First-principles data

crystal & space group & case & functional & remark & theoretical band gap [eV] \\
\hline
SnNiLa$_2$ & R3m & - & r2SCAN & - & 0.00 \\
SnBaO$_2$ & Pmmn & keeping the SrSnO$_2$ lattice & HSE06 & - & 1.86 \\
ErSi2 & I41/amd & - & HISS & doubtful: it relaxed to a cell whose proportions differ from the given one's by over 8% & 0.00 \\
Hf$_2$SSe$_2$Te & P3m1 & - & r2SCAN+D3(BJ) & - & 0.00 \\
half-Heusler PtTiGe & F-43m & +2% strain applied along the [001] axis & HSE06 & - & 1.60 \\
ordered Cd$_{0.5}$Zn$_{0.5}$Te & Pmc2$_1$ & [100], [001] shear strain component = +1.5% & PBEsol & - & 0.87 \\
MgBeCd4Se2Te4 & C2 & - & PBE0 & - & 2.38 \\
Pb2Hg3Te5 & I-4m2 & - & evGW0@r2SCAN & - & 0.79 \\
Ba3SrHf4O12 & Amm2 & - & HSE06 & - & 5.33 \\
NiCo$_3$Rh$_2$Ti$_2$ & Fmmm & +1.2% strain applied along the [001] axis & HISS & - & 0.00 \\
SiN$_2$ & Pa-3 & -1% strain applied along the [111] axis & M05 & - & 7.30 \\
PdPtBr6 & R-3 & - & HSEsol & doubtful: a missing or small moment may come from starting with too little spin, or none & 0.00 \\